Calculated properties

compound & symmetry & system & method & remark & result \\
\hline
CaB2C2 & I4/mcm & Y substituting for Ca, 1 in 8 & HSE06 & - & calculated maximum gap around the Fermi energy 0.780 eV; calculated electronic gap between occupied and empty levels 0.000 eV \\
iron trigallide (FeGa$_3$) & P4$_2$/mnm & Hf on the Fe site (Hf$_{Fe}$), 1 in 8 & HISS & - & calculated maximum gap around the Fermi energy 0.621 eV; calculated electronic gap between occupied and empty levels 0.621 eV \\
germanium-III & - & - & r²SCAN & - & calculated maximum gap around the Fermi energy 0.715 eV; calculated electronic gap between occupied and empty levels 0.715 eV \\
Rb2As3 & Fmmm & neutral Cu interstitial, 30-atom cell & HSE06 & - & calculated maximum gap around the Fermi energy 0.443 eV; calculated electronic gap between occupied and empty levels 0.000 eV \\
HgZnC4N4Se4 & I-4 & B substituting for C, 1 in 8 & r2SCAN+rVV10 & - & calculated maximum gap around the Fermi energy 2.067 eV; calculated electronic gap between occupied and empty levels 0.453 eV \\
SeS & P1 & - & SCAN0 & - & calculated maximum gap around the Fermi energy 2.740 eV; calculated electronic gap between occupied and empty levels 2.740 eV \\
Mg$_3$Cd$_2$ZnSe$_6$ & P3m1 & Bi on the Se site (Bi$_{Se}$) (next to 1 Mg and 3 Zn), 1 in 24 & HSE06 & doubtful: a missing or small moment may come from starting with too little spin, or none & calculated maximum gap around the Fermi energy 1.257 eV; calculated electronic gap between occupied and empty levels 0.000 eV; total magnetization of the cell 0.000 μB; maximum spin magnetic moment on a single atom 0.000 μB \\
In$_2$Ga$_5$P$_4$As$_3$ & Cm & - & HSE06 & - & calculated maximum gap around the Fermi energy 1.523 eV; calculated electronic gap between occupied and empty levels 1.523 eV \\
Ba$_2$Sn$_3$S$_8$ & C2/m & neutral S vacancy (V$_{S}$) (site 1 of 3), 26-atom cell & B3PW91 & - & calculated maximum gap around the Fermi energy 1.866 eV; calculated electronic gap between occupied and empty levels 1.866 eV \\
Ga$_6$PAs$_2$Sb$_3$ & P1 & Si on the Sb site (Si$_{Sb}$) (site 3 of 3), 1 in 6 & HSE06 & - & calculated maximum gap around the Fermi energy 0.308 eV; calculated electronic gap between occupied and empty levels 0.000 eV \\
InPS$_2$Se$_2$ & P1 & Si on the In site (Si$_{In}$), 1 in 6 & HSE06 & - & calculated maximum gap around the Fermi energy 1.912 eV; calculated electronic gap between occupied and empty levels 0.000 eV \\
Ag$_4$TeO$_4$S & P2$_1$3 & - & r2SCAN+rVV10 & - & calculated maximum gap around the Fermi energy 1.386 eV; calculated electronic gap between occupied and empty levels 1.386 eV \\
In$_2$B$_2$PAs$_3$ & Cm & neutral antisite As on the B sublattice (As$_{B}$) (site 1 of 2), 32-atom cell & HSE06 & - & calculated maximum gap around the Fermi energy 0.324 eV; calculated electronic gap between occupied and empty levels 0.324 eV \\
In$_6$Te$_2$Se$_3$S & P3m1 & - & PBEsol+D3 & - & calculated maximum gap around the Fermi energy 0.236 eV; calculated electronic gap between occupied and empty levels 0.236 eV \\
triclinic CaSi$_2$O$_5$ & - & Sb on the Si site (Sb$_{Si}$) (site 5 of 5), 1 in 8 & DD-r2SCANH & doubtful & calculated maximum gap around the Fermi energy 3.711 eV \\
Rb$_6$Zr$_3$S$_2$F$_{16}$ & P1 & close pair & HSE06 & - & calculated maximum gap around the Fermi energy 3.961 eV; calculated electronic gap between occupied and empty levels 3.961 eV \\